[Ba(C₂H₃O₂)(OH)(H₂O)₅] dissolved in water (dodecahedral, singlet, ligand bound by 2 carboxyl O; ligand, in any protonation state: acetate) was studied in B3LYP-D4/C-PCM with 12 explicit outer waters, where its mean coordination bond length ⟨Ba–O(carboxyl)⟩ equals 2.843 Å, its mean Ba–OH bond distance equals 2.685 Å, its mean Ba–O(aqua) distance equals 2.872 Å, its no. of H-bonds donated to outer H₂O equals 9 and its n_HB accepted from outer-shell waters equals 6.